Computed values

| compound | space group | theory | remark | result |
|---|---|---|---|---|
| Sr2MgPt2Sn3 | Cm, monoclinic | PET-OMat-S (machine-learned potential) | - | lowest optical phonon at the zone centre (negative if imaginary) 64.41 cm⁻¹ |
| Pt3Ni2Al | Cmmm, orthorhombic | DFT-r2SCAN | doubtful: the result may have an error that comes from the set-up or the analysis | lowest optical phonon at the zone centre (negative if imaginary) -397.7 cm⁻¹ |
| V5MnRu6 | Cmmm, orthorhombic | PET-OMat-S (machine-learned potential) | not the ground state | lowest optical phonon at the zone centre (negative if imaginary) 75.85 cm⁻¹ |
| Ca2LaNi | P4mm, tetragonal | DFT-PBEsol | - | lowest optical phonon at the zone centre (negative if imaginary) 63.23 cm⁻¹ |
| IrPdSi2 | Pmc2_1, orthorhombic | MACE-MPA-0 (machine-learned potential) | - | lowest optical phonon at the zone centre (negative if imaginary) 67.17 cm⁻¹ |
| In5Al | Cmmm | PET-OMat-S (machine-learned potential) | doubtful: it relaxed to a cell whose proportions differ from the given one's by over 8% | lowest optical phonon at the zone centre (negative if imaginary) 26.40 cm⁻¹ |
| NaReF6 | Fm-3m, cubic | SevenNet-0 (machine-learned potential) | - | lowest optical phonon at the zone centre (negative if imaginary) 27.94 cm⁻¹ |
| ZrTiGe | I4/mmm, tetragonal | PET-OMat-S (machine-learned potential) | - | lowest optical phonon at the zone centre (negative if imaginary) 116.7 cm⁻¹ |
| V3Mo | Immm, orthorhombic | MACE-MPA-0 (machine-learned potential) | - | lowest optical phonon at the zone centre (negative if imaginary) 205.5 cm⁻¹ |
| YGa4 | Imma | DFT-PBEsol | - | lowest optical phonon at the zone centre (negative if imaginary) 63.58 cm⁻¹ |
| MoSeTe | Pnnm, orthorhombic | rVV10 | - | lowest optical phonon at the zone centre (negative if imaginary) 19.68 cm⁻¹ |
| Mn2Fe4Co | R3m, rhombohedral | MEAM (force field) | - | lowest optical phonon at the zone centre (negative if imaginary) 42.12 cm⁻¹ |
| CaNi2SiAs | I4mm | PET-OMat-S (machine-learned potential) | - | lowest optical phonon at the zone centre (negative if imaginary) 109.1 cm⁻¹ |
| HfV6Sn6 | P6/mmm, hexagonal | DFT-PBEsol | - | lowest optical phonon at the zone centre (negative if imaginary) 69.68 cm⁻¹ |
| Bi2Sb2S3Te3 | Pm, monoclinic | PET-OMat-S+D3(BJ) (machine-learned potential) | - | lowest optical phonon at the zone centre (negative if imaginary) 37.95 cm⁻¹ |
| Sc4Ru3Fe | I4/mmm, tetragonal | MACE-MPA-0 (machine-learned potential) | - | lowest optical phonon at the zone centre (negative if imaginary) 91.73 cm⁻¹ |
| ZrNi2Ge3 | I4/mmm, tetragonal | DFT-PBEsol | - | lowest optical phonon at the zone centre (negative if imaginary) 63.35 cm⁻¹ |
| Ca6AgGa5 | Cmmm, orthorhombic | DFT-PBEsol | - | lowest optical phonon at the zone centre (negative if imaginary) 45.20 cm⁻¹ |
| ZnV2O6 | Amm2, orthorhombic | DFT-PBEsol | - | lowest optical phonon at the zone centre (negative if imaginary) 47.44 cm⁻¹; mean electronic relative permittivity 4.126; long-wavelength refractive index (mean over directions) 2.031 |
| PtCu2Al2 | P3m1 | DFT-PBEsol | - | lowest optical phonon at the zone centre (negative if imaginary) 103.5 cm⁻¹ |
| Ru5Pt | P-6m2, hexagonal | PET-OMAD-S (machine-learned potential) | - | lowest optical phonon at the zone centre (negative if imaginary) 73.28 cm⁻¹ |
| Mn4GeS8 | F-43m, cubic | SevenNet-0 (machine-learned potential) | - | lowest optical phonon at the zone centre (negative if imaginary) 85.26 cm⁻¹ |
| Mg2La8In | C2/m | PET-OMat-S (machine-learned potential) | - | lowest optical phonon at the zone centre (negative if imaginary) 39.92 cm⁻¹ |
| AuZn2Ga | P4/mmm, tetragonal | DFT-PBEsol | - | lowest optical phonon at the zone centre (negative if imaginary) 66.33 cm⁻¹ |